Relaxed structures from a DFT study of Mg on C's site next to Si on C's site in C (Fd-3m)

They can include metastable forms and reference structures, such as a clean host or a free molecule. Learned potentials proposed many of the starting structures, and made any amorphous part.

A periodic cell (C254MgSi, charge +1, net moment 1 μB), relaxed in HSE06:
256
Lattice="-7.0907 7.0907 7.0907 7.0907 -7.0907 7.0907 7.0907 7.0907 -7.0907" pbc="T T T"
C 7.091 7.088 -7.082
C 6.203 6.198 -6.197
C 7.096 5.313 -5.314
C 5.318 7.09 -5.314
C 4.432 6.204 -4.43
C 5.319 5.316 -3.548
C 3.55 7.097 -3.546
C 2.663 2.666 -2.66
C 4.433 4.428 -2.666
C 7.97 4.433 -2.657
C 2.669 6.216 -2.662
C 6.204 6.203 -2.665
C 4.434 7.979 -2.663
C 2.66 9.751 -2.659
C 9.705 2.673 -2.616
C 3.545 1.773 -1.774
C 7.082 1.772 -1.771
C 5.317 3.538 -1.781
C 1.787 3.564 -1.772
C 3.549 5.315 -1.785
C 7.087 5.315 -1.78
C 5.319 7.087 -1.784
C 3.545 8.864 -1.777
C 1.776 10.634 -1.769
C 10.569 1.783 -1.729
C 8.834 3.55 -1.749
C 2.66 0.889 -0.884
C 6.199 0.888 -0.888
C 0.912 2.692 -0.856
C 4.43 2.657 -0.889
C 7.959 2.659 -0.874
C 2.666 4.437 -0.887
C 6.201 4.418 -0.901
C 0.889 6.217 -0.883
C 4.431 6.189 -0.909
C 2.656 7.974 -0.897
C 0.888 9.748 -0.885
C 9.705 0.876 -0.843
C 13.281 0.897 -0.841
C 3.546 -0.003 0.002
C 7.085 0.006 0
C 10.617 -0.005 0.024
C 1.782 1.777 0.012
C 5.314 1.772 -0.001
C 8.841 1.776 0.021
C 3.546 3.543 -0.002
C 7.08 3.539 0
C -0.001 3.566 0.019
C 1.77 5.318 -0.002
C 5.317 5.294 -0.028
C -0.003 7.098 0.003
C 3.538 7.066 -0.037
C 7.097 7.082 -0.024
C 1.773 8.86 -0.002
C 0.005 10.632 0.005
C 6.205 6.162 0.837
C 4.415 7.929 0.829
C 6.207 -0.874 0.882
C 9.742 -0.888 0.9
C 0.889 0.888 0.891
C 4.43 0.887 0.886
C 7.966 0.889 0.897
C 11.515 0.886 0.898
C -0.887 2.667 0.897
C 2.664 2.66 0.891
C 6.198 2.657 0.887
C 9.745 2.661 0.894
C 0.886 4.438 0.896
C 4.431 4.424 0.879
C 7.976 4.422 0.88
C -0.89 6.219 0.9
C 2.652 6.196 0.878
C 0.88 7.975 0.885
C -0.885 9.749 0.889
C 2.671 9.729 0.894
C 0.896 11.516 0.893
C 5.316 7.039 1.682
C 3.513 8.746 1.729
C 3.558 -1.783 1.783
C 10.636 -1.774 1.777
C 7.116 -1.734 1.764
C 1.776 -0.004 1.775
C 5.317 0.005 1.772
C 8.865 0.011 1.779
C -0.001 1.773 1.776
C 3.546 1.772 1.774
C 7.084 1.775 1.778
C 10.633 1.777 1.779
C -1.777 3.549 1.779
C 1.771 3.544 1.774
C 5.314 3.539 1.769
C 8.862 3.544 1.774
C -0.01 5.318 1.779
C 3.539 5.309 1.764
C 7.09 5.299 1.752
C -1.774 7.099 1.78
C 1.744 7.068 1.768
C -0.001 8.863 1.775
C -1.772 10.631 1.777
C 1.789 10.624 1.785
C 6.228 7.929 2.406
C 6.252 -2.599 2.641
C 4.427 6.192 2.646
C 8.003 6.174 2.626
C 2.614 7.934 2.646
C 2.671 -2.667 2.68
C 9.753 -2.655 2.66
C 0.888 -0.888 2.661
C 4.434 -0.88 2.661
C 7.99 -0.864 2.66
C -0.886 0.886 2.66
C 2.66 0.886 2.658
C 6.202 0.891 2.661
C 9.751 0.893 2.662
C -2.659 2.66 2.661
C 0.885 2.658 2.659
C 4.431 2.657 2.658
C 7.976 2.659 2.66
C -0.893 4.431 2.662
C 2.654 4.425 2.658
C 6.204 4.421 2.651
C -2.66 6.207 2.661
C 0.868 6.192 2.66
C -0.889 7.98 2.662
C -2.659 9.749 2.66
C 0.886 9.747 2.662
C -0.885 11.52 2.66
C 7.128 -3.463 3.541
C 1.773 -1.771 3.549
C 5.32 -1.75 3.548
C 8.882 -1.748 3.545
C 0.001 -0.001 3.542
C 3.545 0.004 3.545
C 7.093 0.011 3.547
C -1.773 1.773 3.544
C 1.772 1.771 3.542
C 5.318 1.774 3.545
C 8.863 1.777 3.547
C -3.544 3.544 3.546
C -0.007 3.541 3.543
C 3.542 3.539 3.541
C 7.09 3.543 3.545
C -1.777 5.319 3.546
C 1.75 5.297 3.542
C 5.306 5.3 3.533
C 8.873 5.306 3.541
C 3.478 7.048 3.536
C 7.138 7.037 3.464
C -3.546 7.092 3.545
C -0.008 7.089 3.546
C -1.774 8.863 3.546
C 1.761 8.86 3.548
C -3.543 10.638 3.542
C -0.001 10.634 3.546
C 3.513 -3.502 3.662
Mg 5.92 8.238 4.171
C 8.009 -2.616 4.434
C 2.656 -0.876 4.434
C 6.207 -0.871 4.436
C 0.886 0.887 4.426
C 4.434 0.89 4.43
C 7.977 0.892 4.432
C -0.889 2.657 4.428
C 2.661 2.656 4.425
C 6.204 2.659 4.432
C -2.661 4.432 4.431
C 0.875 4.421 4.429
C 4.424 4.42 4.432
C 7.98 4.427 4.43
C -4.431 6.202 4.43
C -0.892 6.206 4.43
C 2.614 6.161 4.442
C 6.19 6.159 4.421
C -2.661 7.978 4.431
C 0.875 7.974 4.435
C -0.889 9.747 4.429
C 6.228 -4.178 4.479
C 4.415 -2.602 4.48
C 4.158 7.852 4.557
C 3.538 -1.736 5.343
C 7.097 -1.749 5.327
C 1.773 0.005 5.312
C 5.319 0.011 5.322
C 8.864 0.007 5.314
C 0.002 1.772 5.307
C 3.55 1.774 5.312
C 7.091 1.776 5.319
C -1.773 3.546 5.313
C 1.774 3.539 5.307
C 5.318 3.541 5.319
C -3.545 5.316 5.321
C -0.006 5.318 5.312
C 3.526 5.294 5.323
C 7.091 5.31 5.321
C -5.316 7.091 5.318
C -1.776 7.092 5.317
C 1.752 7.083 5.326
C 7.138 -5.236 5.372
C 5.316 -3.455 5.37
C 5.236 7.02 5.389
C 4.427 -4.418 6.217
C 2.652 -2.65 6.213
C 6.205 -2.61 6.247
C 0.889 -0.889 6.192
C 4.431 -0.864 6.22
C -0.883 0.882 6.189
C 2.669 0.89 6.193
C 6.204 0.892 6.206
C -2.657 2.658 6.198
C 0.9 2.658 6.182
C 4.432 2.658 6.204
C -4.427 4.427 6.211
C -0.884 4.436 6.192
C 2.651 4.418 6.206
C 6.203 4.424 6.21
C -2.659 6.207 6.202
C 0.874 6.201 6.208
C 7.974 6.206 6.203
C 4.395 6.158 6.25
C 5.306 -5.306 7.109
C 3.539 -3.537 7.1
C 1.77 -1.771 7.091
C 5.317 -1.744 7.115
C 3.549 0.012 7.094
C -1.771 1.77 7.068
C 1.791 1.773 7.066
C 5.319 1.776 7.093
C -3.532 3.535 7.101
C 3.546 3.541 7.092
C 0.025 3.554 7.052
C -5.314 5.314 7.095
C -1.769 5.326 7.083
C 1.773 5.319 7.09
C 5.315 5.298 7.111
C 0.918 0.884 7.934
C -0.838 2.677 7.917
C 4.431 -2.651 7.985
C 2.666 -0.885 7.972
C 4.433 0.893 7.981
C 2.662 2.658 7.973
C -2.637 4.431 7.978
C 0.893 4.44 7.969
C 4.43 4.421 7.988
C -4.427 6.198 7.982
C 1.787 0 8.845
C 0.037 1.777 8.781
C -1.645 3.608 8.801
C 3.546 -1.77 8.866
C 3.548 1.776 8.862
C 1.776 3.551 8.858
C 2.664 -2.664 9.749
C 2.663 0.888 9.743
C 0.885 2.667 9.741
Si -2.411 2.467 9.942
C 1.781 1.785 10.624
C 0.919 0.9 11.509

A periodic cell (C254MgSi), relaxed in HSE06:
256
Lattice="-7.0907 7.0907 7.0907 7.0907 -7.0907 7.0907 7.0907 7.0907 -7.0907" pbc="T T T"
C 6.203 6.2 -6.2
C 5.317 7.091 -5.316
C 4.433 6.206 -4.432
C 3.549 3.548 -3.549
C 7.088 3.544 -3.545
C 5.319 5.317 -3.549
C 3.551 7.098 -3.546
C 2.666 2.666 -2.66
C 4.433 4.429 -2.666
C 7.967 4.434 -2.656
C 2.671 6.217 -2.663
C 6.204 6.204 -2.664
C 4.434 7.979 -2.662
C 2.66 9.75 -2.658
C 9.698 2.676 -2.611
C 3.546 1.773 -1.773
C 7.081 1.771 -1.77
C 5.316 3.539 -1.78
C 1.79 3.566 -1.772
C 3.551 5.316 -1.784
C 7.086 5.316 -1.779
C 5.319 7.088 -1.782
C 3.546 8.863 -1.775
C 1.776 10.634 -1.768
C 10.55 1.771 -1.726
C 8.829 3.551 -1.749
C 2.663 0.887 -0.882
C 6.198 0.886 -0.886
C 0.917 2.692 -0.855
C 4.431 2.657 -0.888
C 7.956 2.659 -0.872
C 2.667 4.437 -0.887
C 6.2 4.419 -0.899
C 0.888 6.216 -0.884
C 4.431 6.19 -0.907
C 2.656 7.974 -0.895
C 0.888 9.748 -0.884
C 9.704 0.886 -0.848
C 0 -0.001 0.006
C 3.547 -0.005 0.004
C 7.083 0.004 0.002
C 10.615 -0.001 0.018
C 1.785 1.777 0.013
C 5.314 1.771 0
C 8.836 1.772 0.023
C 3.547 3.544 -0.001
C 7.079 3.539 0.001
C 0 3.566 0.018
C 1.771 5.318 -0.001
C 5.318 5.295 -0.026
C 3.539 7.066 -0.034
C 1.772 8.86 0
C 0.004 10.634 0.004
C 6.204 6.166 0.841
C 4.414 7.929 0.835
C 6.207 -0.878 0.884
C 9.743 -0.886 0.895
C 0.89 0.887 0.891
C 4.431 0.885 0.888
C 7.964 0.89 0.899
C 11.514 0.887 0.894
C -0.888 2.666 0.894
C 2.665 2.659 0.893
C 6.197 2.657 0.889
C 9.743 2.659 0.892
C 0.885 4.437 0.895
C 4.43 4.426 0.881
C 7.976 4.422 0.881
C -0.891 6.217 0.899
C 2.65 6.196 0.879
C 0.877 7.974 0.884
C -0.886 9.75 0.888
C 2.672 9.725 0.9
C 0.896 11.515 0.893
C 5.319 7.044 1.688
C 3.511 8.746 1.739
C 10.637 -1.772 1.775
C 7.114 -1.739 1.767
C 1.776 -0.005 1.775
C 5.317 0.002 1.774
C 8.864 0.011 1.779
C -0.001 1.773 1.775
C 3.547 1.771 1.775
C 7.082 1.773 1.779
C 10.633 1.776 1.778
C -1.777 3.548 1.778
C 1.771 3.544 1.775
C 5.314 3.54 1.77
C 8.862 3.543 1.774
C -0.012 5.316 1.779
C 3.539 5.312 1.767
C 7.091 5.299 1.752
C -1.774 7.098 1.779
C 1.738 7.066 1.767
C -0.003 8.863 1.774
C -1.772 10.633 1.775
C 1.789 10.622 1.787
C 0.004 12.404 1.775
C 6.251 -2.608 2.642
C 2.607 7.929 2.642
C 2.672 -2.673 2.684
C 9.755 -2.653 2.658
C 0.888 -0.889 2.661
C 4.434 -0.884 2.662
C 7.991 -0.866 2.659
C -0.887 0.886 2.659
C 2.66 0.885 2.659
C 6.201 0.89 2.662
C 9.751 0.893 2.661
C -2.66 2.659 2.661
C 0.884 2.657 2.659
C 4.431 2.657 2.659
C 7.975 2.659 2.661
C -0.894 4.429 2.661
C 2.652 4.426 2.658
C 6.203 4.424 2.652
C -2.66 6.206 2.661
C 0.865 6.19 2.659
C 4.422 6.2 2.65
C -0.89 7.979 2.662
C -2.658 9.749 2.659
C 0.883 9.746 2.662
C -0.886 11.521 2.659
C 7.137 -3.461 3.547
C 1.772 -1.773 3.549
C 5.32 -1.757 3.548
C 8.885 -1.746 3.546
C 0 -0.001 3.542
C 3.546 0.002 3.545
C 7.093 0.009 3.547
C -1.773 1.772 3.544
C 1.772 1.771 3.542
C 5.318 1.774 3.546
C 8.863 1.776 3.547
C -3.544 3.543 3.547
C -0.009 3.539 3.545
C 3.542 3.54 3.542
C 7.09 3.543 3.545
C -1.777 5.317 3.547
C 1.745 5.295 3.546
C 5.305 5.304 3.533
C 3.46 7.044 3.547
C -3.544 7.091 3.545
C -0.01 7.088 3.547
C -1.775 8.863 3.546
C 1.756 8.86 3.548
C 3.511 -3.512 3.663
C 8.015 -2.614 4.432
C 2.656 -0.878 4.435
C 6.207 -0.874 4.435
C 0.886 0.886 4.426
C 4.434 0.89 4.429
C 7.977 0.892 4.432
C -0.889 2.656 4.428
C 2.661 2.657 4.425
C 6.204 2.659 4.432
C -2.66 4.43 4.433
C 0.873 4.419 4.428
C 4.424 4.424 4.431
C 7.98 4.427 4.431
C -4.428 6.2 4.431
C -0.893 6.204 4.432
C 2.613 6.166 4.432
C 6.191 6.163 4.419
C -2.66 7.976 4.432
C 0.873 7.974 4.435
C -0.89 9.747 4.429
C 6.239 -4.181 4.467
C 4.414 -2.608 4.479
C 4.18 7.941 4.467
C 7.098 -1.75 5.326
C 3.539 -1.739 5.342
C 1.773 0.004 5.311
C 5.319 0.009 5.321
C 8.864 0.007 5.314
C 0.002 1.771 5.309
C 3.551 1.773 5.31
C 7.091 1.776 5.319
C -1.774 3.544 5.316
C 1.773 3.539 5.307
C 5.317 3.543 5.318
C -3.544 5.314 5.323
C -0.008 5.316 5.314
C 3.524 5.299 5.319
C 7.091 5.312 5.319
C -5.313 7.09 5.319
C -1.777 7.089 5.319
C 1.749 7.082 5.326
C 7.146 -5.23 5.374
C 5.319 -3.461 5.365
C 5.23 7.035 5.374
C 6.191 -6.192 6.245
C 4.422 -4.423 6.209
C 2.65 -2.651 6.213
C 6.204 -2.614 6.243
C 0.888 -0.889 6.193
C 4.431 -0.866 6.219
C -0.884 0.883 6.192
C 2.671 0.89 6.192
C 6.204 0.892 6.205
C -2.657 2.656 6.202
C 0.9 2.659 6.184
C 4.433 2.659 6.203
C -4.426 4.425 6.214
C -0.884 4.434 6.196
C 2.652 4.422 6.204
C 6.203 4.427 6.209
C -2.658 6.202 6.206
C 0.874 6.202 6.207
C 4.398 6.173 6.236
C 5.305 -5.306 7.105
C 3.539 -3.54 7.097
C 1.771 -1.771 7.091
C 5.318 -1.746 7.114
C 0.007 -0.008 7.068
C 3.551 0.011 7.092
C 7.086 0.007 7.092
C -1.77 1.77 7.075
C 1.795 1.772 7.064
C 5.319 1.776 7.091
C -3.532 3.531 7.108
C 3.546 3.543 7.09
C 0.023 3.551 7.057
C -5.314 5.313 7.096
C -1.77 5.318 7.091
C 1.772 5.319 7.089
C 5.313 5.305 7.104
C 0.924 0.886 7.932
C -0.839 2.676 7.926
C 4.43 -2.653 7.983
C 2.667 -0.886 7.971
C 4.433 0.893 7.98
C 2.664 2.659 7.971
C -2.635 4.418 7.991
C 0.894 4.439 7.969
C 4.431 4.425 7.983
C -4.426 6.194 7.984
C 1.79 -0.001 8.843
C 0.046 1.771 8.779
C -1.656 3.579 8.83
C 3.547 -1.772 8.865
C 3.549 1.776 8.861
C 1.778 3.551 8.857
C -3.532 5.301 8.877
C -0.851 0.85 9.499
C 2.665 -2.666 9.75
C 0.917 -0.918 9.716
C 2.666 0.887 9.742
C 0.89 2.668 9.741
Si -2.407 2.406 10.003
C 0.055 -0.056 10.548
C 1.785 -1.786 10.632
C 1.786 1.785 10.624
Mg -1.143 1.142 11.266
C 0.926 0.898 11.51
C 0.884 -0.885 13.294

A periodic cell (C254MgSi, charge -1, net moment 1 μB), relaxed in r2SCAN:
256
Lattice="-7.1201 7.1201 7.1201 7.1201 -7.1201 7.1201 7.1201 7.1201 -7.1201" pbc="T T T"
C 6.227 6.227 -6.227
C 7.121 5.339 -5.339
C 5.339 7.12 -5.338
C 4.452 6.231 -4.45
C 5.341 5.339 -3.563
C 3.568 7.128 -3.56
C 2.678 2.676 -2.67
C 4.452 4.447 -2.676
C 8.001 4.451 -2.667
C 2.684 6.243 -2.674
C 6.229 6.229 -2.675
C 4.453 8.012 -2.673
C 2.671 9.79 -2.669
C 9.745 2.682 -2.626
C 3.561 1.78 -1.78
C 7.111 1.778 -1.777
C 1.8 3.578 -1.777
C 5.34 3.552 -1.788
C 8.87 3.56 -1.756
C 3.567 5.338 -1.789
C 7.117 5.336 -1.786
C 1.783 7.126 -1.783
C 5.342 7.117 -1.788
C 3.561 8.9 -1.782
C 1.78 10.679 -1.778
C 10.607 1.765 -1.731
C 2.672 0.892 -0.887
C 6.225 0.89 -0.889
C 0.926 2.692 -0.853
C 4.45 2.667 -0.891
C 7.99 2.669 -0.874
C 6.225 4.435 -0.904
C 2.68 4.454 -0.889
C 0.893 6.241 -0.887
C 4.451 6.214 -0.91
C 2.668 8.007 -0.899
C 9.742 0.894 -0.845
C 3.56 -0.002 0.001
C 7.113 0.003 0.003
C 10.661 -0.003 0.021
C 1.797 1.786 0.018
C 5.336 1.778 0.001
C 8.871 1.777 0.028
C 0.003 3.578 0.021
C 3.563 3.558 0.001
C 7.11 3.552 0.002
C 1.78 5.34 0.001
C 5.342 5.312 -0.028
C -0.004 7.126 0.003
C 3.559 7.096 -0.029
C 1.769 8.899 -0.01
C 0.001 10.679 0.001
C 6.226 6.185 0.842
C 4.437 7.966 0.846
C 2.673 -0.895 0.893
C 6.232 -0.881 0.889
C 9.785 -0.891 0.9
C 0.892 0.892 0.893
C 4.449 0.889 0.892
C 7.996 0.894 0.905
C 11.563 0.89 0.898
C -0.891 2.676 0.898
C 2.679 2.668 0.899
C 6.223 2.667 0.893
C 9.784 2.67 0.898
C 4.45 4.442 0.885
C 8.01 4.44 0.886
C 0.89 4.454 0.9
C -0.895 6.243 0.905
C 2.664 6.221 0.885
C 0.88 8.007 0.889
C -0.89 9.79 0.892
C 2.662 9.767 0.883
C 0.894 11.566 0.893
C 5.354 7.071 1.708
C 3.495 8.793 1.716
C 3.568 -1.787 1.788
C 7.143 -1.751 1.78
C 10.682 -1.781 1.784
C 1.78 -0.002 1.781
C 5.339 0.002 1.781
C 8.901 0.009 1.788
C -0.001 1.78 1.782
C 3.564 1.779 1.784
C 7.111 1.779 1.788
C 10.678 1.782 1.785
C -1.783 3.561 1.785
C 1.78 3.558 1.784
C 5.337 3.555 1.779
C 8.901 3.556 1.782
C -0.01 5.338 1.788
C 3.556 5.333 1.777
C 7.123 5.319 1.762
C -1.78 7.128 1.788
C 1.75 7.096 1.78
C -0.003 8.9 1.781
C -1.78 10.676 1.784
C 1.786 10.671 1.788
C 2.662 -2.663 2.693
C 9.797 -2.665 2.67
C 6.273 -2.626 2.658
C 0.885 -0.886 2.672
C 4.452 -0.887 2.673
C 8.025 -0.871 2.671
C -0.891 0.89 2.67
C 2.671 0.889 2.67
C 6.227 0.893 2.674
C 9.793 0.896 2.673
C -2.669 2.669 2.673
C 0.888 2.667 2.67
C 4.451 2.667 2.671
C 8.008 2.669 2.673
C -0.897 4.447 2.673
C 2.664 4.442 2.67
C 6.229 4.441 2.664
C -2.67 6.231 2.673
C 0.87 6.214 2.671
C 4.443 6.223 2.663
C -0.894 8.012 2.674
C 2.625 7.966 2.658
C -2.668 9.789 2.671
C 0.886 9.787 2.673
C -0.89 11.568 2.67
C 7.169 -3.488 3.575
C 1.769 -1.77 3.561
C 5.343 -1.767 3.564
C 8.927 -1.752 3.562
C -0.002 0.002 3.557
C 3.561 0.002 3.56
C 7.122 0.008 3.562
C -1.78 1.779 3.559
C 1.78 1.778 3.557
C 5.34 1.78 3.561
C 8.9 1.783 3.562
C -3.556 3.555 3.561
C -0.009 3.552 3.561
C 3.558 3.555 3.558
C 7.119 3.558 3.56
C -1.784 5.339 3.562
C 1.751 5.312 3.562
C 5.329 5.329 3.55
C -3.559 7.12 3.56
C -0.009 7.117 3.562
C 3.487 7.071 3.575
C -1.781 8.899 3.561
C 1.766 8.896 3.564
C -3.555 10.681 3.558
C -0.003 10.679 3.56
C 3.495 -3.496 3.667
C 8.055 -2.623 4.446
C 0.89 0.89 4.445
C 4.453 0.893 4.448
C -0.893 2.666 4.447
C 2.673 2.667 4.444
C 6.229 2.67 4.45
C 0.876 4.435 4.446
C 4.443 4.441 4.45
C 8.012 4.447 4.448
C -4.448 6.227 4.448
C 2.622 6.185 4.446
C 6.215 6.204 4.436
C -2.67 8.01 4.45
C -0.894 9.786 4.448
C 4.437 -2.626 4.494
C 2.668 -0.881 4.453
C 6.234 -0.879 4.454
C 8.01 0.894 4.45
C -2.671 4.448 4.451
C -0.895 6.229 4.45
C 0.878 8.006 4.454
C 6.351 -4.195 4.572
C 4.194 7.888 4.572
C 7.129 -1.758 5.35
C 1.783 0.003 5.334
C 5.342 0.008 5.343
C 0.002 1.778 5.332
C 3.568 1.779 5.332
C 7.118 1.783 5.338
C -1.781 3.559 5.338
C 1.781 3.552 5.331
C 5.339 3.558 5.34
C -3.56 5.339 5.342
C -0.007 5.336 5.337
C 3.541 5.319 5.343
C 7.116 5.34 5.337
C -1.784 7.122 5.338
C 1.757 7.11 5.35
C 7.172 -5.248 5.392
C 5.354 -3.488 5.389
C 3.559 -1.751 5.364
C 5.247 7.068 5.392
C 4.443 -4.443 6.237
C 2.664 -2.665 6.239
C 0.893 -0.894 6.219
C 4.451 -0.871 6.246
C -0.886 0.885 6.219
C 2.684 0.894 6.217
C 6.229 0.894 6.231
C -2.668 2.667 6.227
C 0.905 2.668 6.211
C 4.452 2.669 6.229
C 8.005 2.668 6.226
C -4.447 4.446 6.235
C 2.665 4.44 6.231
C 6.227 4.447 6.233
C -0.888 4.451 6.221
C -2.669 6.234 6.226
C 0.879 6.227 6.233
C 6.215 -6.216 6.256
C 6.226 -2.622 6.275
C 4.427 6.193 6.267
C 7.116 -7.117 7.12
C 5.329 -5.33 7.131
C 3.556 -3.557 7.127
C 1.78 -1.781 7.12
C 5.342 -1.752 7.148
C 0.009 -0.01 7.098
C 3.567 0.009 7.122
C -1.777 1.776 7.107
C 1.807 1.777 7.092
C 5.341 1.783 7.121
C -3.552 3.551 7.127
C 0.023 3.56 7.091
C 3.562 3.556 7.121
C -5.339 5.338 7.122
C 1.779 5.339 7.121
C 5.334 5.322 7.138
C -1.78 5.35 7.11
C 4.45 -2.665 8.018
C 2.68 -0.891 8.006
C 0.935 0.894 7.962
C 4.452 0.896 8.013
C -0.847 2.682 7.966
C 2.677 2.67 8.005
C 4.451 4.44 8.02
C -2.648 4.457 8.003
C 0.898 4.455 8.005
C 0.049 1.765 8.828
C -1.673 3.624 8.836
C 3.563 -1.781 8.902
C 1.8 -0.003 8.882
C 3.565 1.782 8.899
C 1.786 3.563 8.897
C -0.769 0.768 9.535
C 2.679 -2.68 9.792
C 0.926 -0.927 9.768
C 2.678 0.89 9.784
C 0.896 2.677 9.783
Si -2.518 2.517 9.943
C 0.052 -0.053 10.588
C 1.797 -1.798 10.674
C 1.791 1.79 10.67
Mg -1.246 1.245 11.214
C 0.916 0.904 11.556
C 1.779 0.003 12.457
C 0.885 -0.886 13.346
